First-principles data

| compound | space group | case | method | remark | result |
|---|---|---|---|---|---|
| InAl₃P₄ | P-43m | interstitial W (Wᵢ), an ordered alloy, in the growth that favours it most, with chemical potentials relative to the elements of -0.09 eV for W | r²SCAN with HSE06 band edges | a lower state may be missing; not checked against measurements | formation energy with Fermi level at valence band top (charge +2) 2.47 eV; formation energy with Fermi level at valence band top (charge +1) 3.25 eV; formation energy with Fermi level at valence band top (charge 0) 4.57 eV; formation energy with Fermi level at valence band top (charge -2) 10.34 eV; formation energy with Fermi level in mid gap 4.45 eV |
| Bi₃SbTe₆ | R-3m | interstitial P (Pᵢ), an ordered alloy, in the growth that favours it most, with chemical potentials relative to the elements of 0 eV for P | r²SCAN+rVV10 with HSE06 band edges | a lower state may be missing; the defect may not keep this charge in a larger cell; not checked against measurements | formation energy with Fermi level at valence band top (charge +4) 1.40 eV |
| Ga₇AlAs₈ | F-43m | interstitial Ru (Ruᵢ), an ordered alloy, in the growth that favours it most, with chemical potentials relative to the elements of -0.6 eV for Ru | r²SCAN with HSE06 band edges | a lower state may be missing; not checked against measurements | formation energy with Fermi level at valence band top (charge +2) 2.43 eV; formation energy with Fermi level at valence band top (charge +1) 2.71 eV; formation energy with Fermi level at valence band top (charge 0) 3.32 eV; formation energy with Fermi level at valence band top (charge -1) 5.22 eV; formation energy with Fermi level at valence band top (charge -2) 6.72 eV; formation energy with Fermi level in mid gap 3.32 eV |
| zincblende ZnS | F-43m | interstitial Ti (Tiᵢ), in the growth that favours it most, with chemical potentials relative to the elements of -1.35 eV for Ti | r²SCAN with HSE06 band edges | a lower state may be missing; an unsure finite-size correction; not checked against measurements | formation energy with Fermi level at valence band top (charge +4) -1.42 eV; formation energy with Fermi level at valence band top (charge +3) -1.06 eV |
| cubic Sc2O3 | Ia-3 | interstitial Ta, in the growth that favours it most, with chemical potentials relative to the elements of 0 eV for Ta | r²SCAN with HSE06 band edges | a lower state may be missing; not checked against measurements | formation energy with Fermi level at valence band top (charge +2) -2.01 eV; formation energy with Fermi level at valence band top (charge +1) 1.75 eV; formation energy with Fermi level at valence band top (charge 0) 5.88 eV; formation energy with Fermi level at valence band top (charge -1) 10.79 eV |
| ceria (CeO₂) | - | interstitial Pt (Ptᵢ), in the growth that favours it most, with chemical potentials relative to the elements of 0 eV for Pt | r²SCAN with HSE06 band edges | a lower state may be missing; an unsure finite-size correction; not checked against measurements | formation energy with Fermi level at valence band top (charge +6) -4.54 eV; formation energy with Fermi level at valence band top (charge +5) -4.08 eV; formation energy with Fermi level at valence band top (charge +4) -3.69 eV |
| rhombohedral BaTiO3 | R3m | interstitial Ru, in the growth that favours it most, with chemical potentials relative to the elements of 0 eV for Ru | r²SCAN with HSE06 band edges | not converged with the cell's size; a lower state may be missing; an unsure finite-size correction; not checked against measurements | formation energy with Fermi level at valence band top (charge +6) -3.40 eV |
| HfZrO4 | Cmmm | Li on Hf's site, in the growth that favours it most, with chemical potentials relative to the elements of -2.77 eV for Li and -9.21 eV for Hf | r²SCAN with HSE06 band edges | the host itself is unstable; the chemical potentials are unsure; not checked against measurements | formation energy with Fermi level at valence band top (charge 0) 5.32 eV; formation energy with Fermi level at valence band top (charge -3) 8.36 eV; formation energy with Fermi level in mid gap 0.42 eV |
| Ga₃AlP₄ | P-43m | In substitutional on Al (InAl), an ordered alloy, in the growth that favours it most, with chemical potentials relative to the elements of 0 eV for In and -0.74 eV for Al | r²SCAN with HSE06 band edges | not checked against measurements | formation energy with Fermi level at valence band top (charge 0) 0.20 eV; formation energy with Fermi level in mid gap 0.20 eV |
| alpha-As₂Te₃ | C2/m | interstitial Ni (Niᵢ), in the growth that favours it most, with chemical potentials relative to the elements of -0.86 eV for Ni | r²SCAN+rVV10 with HSE06 band edges | a lower state may be missing; not checked against measurements | formation energy with Fermi level at valence band top (charge +2) 1.02 eV; formation energy with Fermi level at valence band top (charge +1) 1.07 eV; formation energy with Fermi level at valence band top (charge 0) 1.04 eV; formation energy with Fermi level in mid gap 1.04 eV |
| InAl3As4 | P-43m | C on As's site, an ordered alloy, in the growth that favours it most, with chemical potentials relative to the elements of 0 eV for C and -0.78 eV for As | r²SCAN with HSE06 band edges + a hydrogenic model with r²SCAN's band mass | not checked against measurements | formation energy with Fermi level at valence band top (charge 0) 2.34 eV |
| alpha-Ga₂O₃ | - | Se substitutional on O (SeO), in the growth that favours it most, with chemical potentials relative to the elements of 0 eV for Se and -2.28 eV for O | r²SCAN with HSE06 band edges | an unsure finite-size correction; not checked against measurements | formation energy with Fermi level at valence band top (charge +6) -6.36 eV; formation energy with Fermi level at valence band top (charge +5) -5.62 eV; formation energy with Fermi level at valence band top (charge +4) -4.23 eV |